formula	symmetry	system	method	result
BaInBi	I41md	-	PBEsol	mean density of states in a window of roughly ±0.2 eV centred on EF 0.516 states/eV per atom
ordered Sn0.5Si1.5GeC	Pm	-1.6% biaxial strain in the (010) plane	PBEsol	mean density of states in a window of roughly ±0.2 eV centred on EF 0.058 states/eV per atom; strain energy Es 7.040 meV atom⁻¹; avg. in-plane stress (+ = tension) -4.279 GPa
HfTiWN3	P3m1	-	PBE	mean density of states in a window of roughly ±0.2 eV centred on EF 0.484 states/eV per atom
CuGaOSe	P3m1	on the lattice of CuGaOTe	PBEsol	mean density of states in a window of roughly ±0.2 eV centred on EF 0.455 states/eV per atom
TiMoTe4	P-6m2	-	r2SCAN	mean density of states in a window of roughly ±0.2 eV centred on EF 0.224 states/eV per atom
3R-CaSi2	R-3m	-	PBEsol	mean density of states in a window of roughly ±0.2 eV centred on EF 0.250 states/eV per atom; Fermi velocity averaged over the Fermi surface 4.101 10⁵ m/s
L12 AuAg3	Pm-3m	-	revPBE+D3(BJ)	mean density of states in a window of roughly ±0.2 eV centred on EF 0.304 states/eV per atom
Nb4AlCN4	R3m	at 7.5 GPa	LDA	mean density of states in a window of roughly ±0.2 eV centred on EF 0.268 states/eV per atom